Calculated properties

Task: estimate the r2SCAN result for tetragonal SnSiP2 (I-42d, tetragonal).
Answer: lowest zone-centre optic mode frequency (negative when imaginary) 60.27 cm⁻¹